Calculated properties

r²SCAN predicts that Y3CuGa12 (space group P4/mmm) has a calculated band gap E$_g$ of 0.00 eV.

r²SCAN predicts that NiPdTe3 (space group Pm) has an optical reflectivity R at 450 nm of 59 %, an optical reflectivity R at 550 nm of 63 %, an optical reflectivity R at 633 nm of 67 % and an optical reflectivity R at 650 nm of 67 %.

r²SCAN predicts that SrAsP2 (space group C2/m) has a 4d-projected local density of states at the Fermi level per eV per strontium atom of 0.005, a 4s-projected local density of states at the Fermi level per eV per arsenic atom of 0.002, a 4p-projected local density of states at the Fermi level per eV per arsenic atom of 0.009 and a 3p-projected local density of states at the Fermi level per eV per phosphorus atom of 0.039.

r2SCAN with spin–orbit coupling gives thortveitite-type As$_2$Cd$_2$O$_7$ a r²SCAN energy gap with spin-orbit interaction of 2.54 eV.